compound	symmetry	case	functional	remark	result
Cl6Cs2NaTi	-	thin (110)-oriented layer, ca. 11 Å thick, outermost chlorine exchanged for iodine	r2SCAN	-	maximum atom-resolved spin moment 0.903 μB
Cu8Ni4Sr	I4/mmm	-	PET-OMat-S (machine-learned potential)	-	formation energy from the elements -0.01 eV atom⁻¹
ZrTaSi2C4	P1	-	r2SCAN	-	atomic volume 12.3 Å^3/atom
tetragonal OSn	-	Mo_Sn, on 1 of 16 sublattice sites	HSE06	doubtful: differences from other cells or methods may come from unequal k-meshes, smearings or other settings	maximum atom-resolved spin moment 2.165 μB
HfPdZn2	F-43m	neutral Zn vacancy (next to 4 Pd and 4 Zn), 32-atom cell, from the pure elements	PBEsol	-	formation energy E_f 2.31 eV
HfZr3C2	P-3m1	Si substituting for C (next to 6 Zr), 1 in 12	PBEsol	-	substitutional energy 1.91 eV
BiGaO2S	P4mm	Te substituting for S, 1 in 6	HSE06	-	calculated largest Eg near the Fermi energy 1.980 eV; calculated energy separation between the highest filled and lowest empty states 1.980 eV
BiCaCu(010)	Pnma	11.5-Å-thick slab	HSE06	-	calculated band-gap energy 0.26 eV
Cd4Mg2SeTe5	Pmm2	neutral v_Cd (site 3 of 4), 24-atom supercell	HSE06	doubtful: the moment doesn't fit the electron count, so bands are partly filled on this k-mesh	calculated largest Eg near the Fermi energy 1.452 eV; calculated energy separation between the highest filled and lowest empty states 0.000 eV; net magnetic moment of the simulation cell (spin only) 0.750 μB; maximum atom-resolved spin moment 0.224 μB
RbKMg2H6	P4/mmm	-	r2SCAN0	-	calculated largest Eg near the Fermi energy 4.557 eV; calculated energy separation between the highest filled and lowest empty states 4.557 eV
CrH6Sc2	Fm-3m	vanadium substitutional on Cr, on 1 of 4 sublattice sites	PBEsol	doubtful	calculated largest Eg near the Fermi energy 0.206 eV
LaNi6Ge4	P-6m2	In substituting for Ge (9-fold site), 1 in 12	r2SCAN	-	substitutional energy 1.01 eV
B2FeNi(010)	P21/m	6.0-Å-thick slab	PBEsol	-	net magnetic moment μ 0.13 μ_B/atom
Rh2AsSb	P21/c	-	HSE06	doubtful: it includes the strain energy of another functional's geometry	formation energy from the elements -0.69 eV atom⁻¹
Ru3PtGeSi3	-	(110) film, about 11 Å thick, with Ga for the outermost Si	EV93	-	DOS within ~0.2 eV of EF 0.361 states/eV per atom
w-AlN	-	Ge_N, on 1 of 24 sublattice sites	r2SCAN	-	substitutional energy 8.95 eV
Cs4Au4I7Br5	Cmm2	-	PET-MAD-S 1.6 (machine-learned potential)	-	G_VRH 6.59 GPa; E_Hill 17.43 GPa; max. Γ phonon freq. (computed cell) 237.2 cm⁻¹; mixing energy relative to CsAuBr3 and CsAuI3 in the I4/mmm structure -1.315 meV per atom; Voigt-Reuss-Hill Poisson ratio ν_VRH 0.324; longitudinal acoustic velocity (polycrystalline average) 2.128 km/s
Cl3LiZn	-	ultrathin sheet	HSE06	-	IP 8.82 eV
Ag2Au9Cu	Cmmm	-	PBEsol	-	incompressibility 164 GPa
Ti6IrBi	Pm-3	Co substituting for Ir, 1 in 4	N12	-	DOS within ~0.4 eV of EF 1.326 states/eV per atom
V2NbTa2C5	I4/mmm	(110) surface, 4.3 Å film	PBEsol	-	DOS within ~0.2 eV of EF 0.439 states/eV per atom
Hf4ZrSe10	C2/m	-	rVV10	-	atomic volume 25.8 Å^3/atom
NTi2Zn	P63/mmc	Si_Zn, 25% Si substitution	HSE06	-	DOS within ~0.4 eV of EF 0.357 states/eV per atom
F6Li2Nb(11-20)	P-31m	9.9-Å-thick slab	r2SCAN+rVV10	doubtful: it includes the strain energy of another functional's geometry	specific surface energy 1.18 J/m²